Within DFT (PBE), orthorhombic TmFeGa₄ (Cmcm) is found to have a unit-cell edge length a of 4.073 Å, a cell length b of 15.46 Å and a c of 6.520 Å.
ScAgO3 (Pm-3m) was studied in WC, where its volume equals 12.5 A^3/atom.